formula  space group  method  calculated E_gap [eV]
W8B6C5  R-3m  r2SCAN meta-GGA  0.00
Sc3SBr7  P3m1  HSE06 hybrid DFT  3.64